amorphous form of InGaZnO4, O atom (bonded to 1 In and 2 Ga; 3.95 Å from the defect) at an O vacancy holding two H (charge 0; as two H on metals; the missing O was bonded to 1 In, 1 Ga and 1 Zn; nearest metals Ga at 1.9 Å, Zn at 2.3 Å, In at 2.5 Å, Ga at 2.8 Å and Ga at 3.1 Å) / DFT (r2SCAN) (remark: such values missed their lab check; a learned potential made the glass; includes a lasting rearrangement of the glass) / quadrupole coupling C_Q of ¹⁷O: 4.23 MHz / field-gradient asymmetry η: 0.12
SiO2 (amorphous, dried, strained exposed Si, 1.4 free OH/nm²), reaction O-H* + SnCl4 → O-SnCl3* + HCl, in-plane cell area 1.45 nm² / optB88-vdW//r²SCAN+rVV10 (remark: r2SCAN+rVV10 missed its lab check on barriers; one patch of a glass that a learned potential made; the slab has a lower form) / activation barrier (from the adsorbed state): 0.99 eV / transition-state energy (relative to the separated reactants): 0.04 eV
a free-standing (001) film of 6 cation layers cut from monoclinic (P21/c) HfO2, at +1.5% biaxial strain, bare / one-shot HSE06 on r²SCAN+rVV10 orbitals and geometries (remark: not checked against measurements) / surface energy (mean of both faces, relative to the equally strained crystal): 1.7 J/m2 / energy relative to the bulk monoclinic (P21/c) phase without strain: 488.0 meV per cation / energy of the equally strained crystal that it was cut from relative to the bulk monoclinic (P21/c) phase without strain: 21.3 meV per cation
iPrOH adsorbed on Si(100)-(2×1), with one OH and one H on each dimer, and every OH on the same side of the row, coverage 0.85 per nm², intact / r²SCAN+rVV10 (remark: not checked against measurements) / adsorption energy (negative if bound): -0.85 eV
amorphous In-Ga oxide (In:Ga = 1:1), O atom (bonded to 3 Ga; 3.07 Å from the defect) at interstitial H (charge -1; as a hydroxyl; nearest metals Ga at 2.4 Å, Ga at 2.5 Å, Ga at 2.5 Å, Ga at 2.8 Å and In at 2.9 Å) / DFT (r2SCAN) (remark: not checked against measurements; a learned potential made the glass; it may ionize in a larger cell; metals trap two of the electrons, and in HSE06 such forms are almost never as stable as charge +1; includes a lasting rearrangement of the glass; without the cell's charged background, about 0.2 eV higher per unit of positive charge; with the core hole its sign may differ) / initial-state O 1s binding-energy shift (relative to its element's mean in the defect-free film): -0.17 eV / initial-state O 1s binding-energy shift (relative to the same atom without the defect): 0.08 eV
CH3OH adsorbed on the Ru(0001) surface at an ethylbenzene precoverage of 1.3 nm⁻², 1.59 nm² cell, PhEt: ethylbenzene / optB88-vdW//rev-vdW-DF2 (remark: the same calculation in rev-vdW-DF2 missed its lab check on clean surfaces; the clean surface's cell may differ in width) / change in adsorption energy from the clean surface (positive if weaker): 0.13 eV
clean RuAl(110), surface Al atom (bonded to 6 Ru and 4 Al, and to Ga of the adsorbate; 0.1 Å below the adsorbate-free surface's top heavy atom) beside intact adsorbed GaMe3, areal coverage of 1.00 per square nanometer / r²SCAN+rVV10 (remark: at best metastable, as a reacted form is lower) / shortest bond length Al-Ru: 2.50 Å / longest bond length Al-Ru: 2.63 Å / shortest bond length Al-Al: 2.84 Å / longest bond length Al-Al: 3.00 Å / bond length Al-Ga (to the adsorbate): 2.66 Å
single Ag atom on freestanding monolayer 1H-WSe2 with an O_Se substitutional defect in the upper face, at the saddle point for penetration through the sheet / r²SCAN+rVV10 / height above the sheet's mid-plane: -0.21 Å / Bader charge of Ag: 0.18 e / Hirshfeld moment of Ag: 0.02 μB / net spin moment: 1 μB / shortest Ag-O distance: 2.24 Å / shortest Ag-W distance: 2.53 Å
elementary step Mo(PF3)* + * → Mo* + PF3* on Mo(110) / harmonic transition-state theory on RPBE//rev-vdW-DF2 (remark: no saddle, as the path falls straight to the products) / log10 of the forward rate constant in s⁻¹ (200 °C): 10.6 / log10 of the forward rate constant in s⁻¹ (300 °C): 11.1 / log10 of the forward rate constant in s⁻¹ (400 °C): 11.3 / log10 of the backward rate constant in s⁻¹ (300 °C, per site at unit coverages): 13.1